Calculated properties

compound  symmetry  method  remark  result
Ga3IrZr2  Cm, monoclinic  r2SCAN meta-GGA  -  first-neighbor distance r(Ir–Ga) 2.47 Å; nearest-neighbour spacing d(Ga–Ga) 2.53 Å; first-neighbor distance r(Zr–Ir) 2.83 Å; first-neighbor distance r(Zr–Ga) 2.87 Å
CoMgO4Pd  Imma, orthorhombic  r2SCAN+U  -  band gap pressure coefficient -2.8 meV/GPa; theoretical change in band gap per unit volumetric strain 0.46 eV; theoretical hydrostatic deformation potential of the lowest direct gap (dE/d ln V) 0.46 eV; d ln M/d ln V -0.06; bulk modulus (K) 160 GPa
Rb2H2P2O6·2H2O  P2_1/c, monoclinic  r2SCAN shifted to the HSE06 gap  -  principal refractive index at 589 nm (axis inclined 32° to c) 1.54; n (E ∥ b, λ = 589 nm) 1.56; refractive index for 589 nm light polarised at an angle of 41° to the a-axis 1.56
Nb3V4W2  P-3m1  r2SCAN meta-GGA  -  density of states at the Fermi level 1.19 per eV per atom
K2O4PmTb  P2/m, monoclinic  HSE06 hybrid DFT  4f levels left out  theoretical band gap 5.3 eV
ZnNi2O4  P1  r2SCAN+U shifted to the HSE06 gap  -  principal refractive index at 589 nm (axis inclined 36° to c) 3.14; refractive index for 589 nm light polarised at an angle of 44° to the a-axis 3.29; principal refractive index at 589 nm (34° from b) 3.47
BiSn2Te4  Fdd2  r2SCAN+rVV10  -  second-order elastic constant C44 12.6 GPa; second-order elastic constant C55 13.8 GPa; second-order elastic constant C66 25.2 GPa
MnMo2V6  C2/m, monoclinic  r2SCAN meta-GGA  -  maximum ρλ over the transport axes 12.8 ×10⁻¹⁶ Ω m²
Sc2Si5V4  Ibam, orthorhombic  r2SCAN meta-GGA  -  Bader partial charge averaged over Sc sites 1.47 e; Bader partial charge averaged over V sites 0.78 e; Bader partial charge averaged over Si sites -1.21 e
PoSe2Y2  Immm, orthorhombic  r2SCAN+rVV10  -  first-neighbor distance r(Y–Se) 2.83 Å; first-neighbor distance r(Y–Po) 3.12 Å
F6HgMgSr  P-31c, trigonal  r2SCAN with spin–orbit coupling  -  SOC-corrected r2SCAN band gap 3.61 eV
NdSe2  P2_1/c, monoclinic  HSE06 hybrid DFT  4f levels left out  theoretical smallest valence-to-conduction band separation at the same k-point 1.21 eV
Cl7Mo2N  P-1, triclinic  r2SCAN+U+rVV10  -  bulk/shear modulus ratio 2.09; vl 2.64 km/s; speed of sound (transverse waves) 1.43 km/s; average elastic wave velocity vm 1.59 km/s; characteristic Debye temperature Θ 161 K; minimal lattice thermal conductivity (k_min) 0.35 W/m-K
MnPt12Sn3  P4/mmm, tetragonal  r2SCAN meta-GGA  -  formation energy from the elements -0.4 eV atom⁻¹
As4GeS3Y8  R-3m, rhombohedral  r2SCAN meta-GGA  -  occupied As 4s band centre relative to EF -11.19 eV; number of electrons in occupied 4p states per As atom 4.0; occupied As 4p band centre relative to EF -3.08 eV; number of electrons in occupied 3p states per S atom 4.7; occupied S 3p band centre relative to EF -5.02 eV
(C3H6O)(Br2)  C2/c, monoclinic  r2SCAN+rVV10  -  distance to the convex hull 156 meV/atom; E_coh 3.87 eV atom⁻¹; density ρ 2.35 g/cc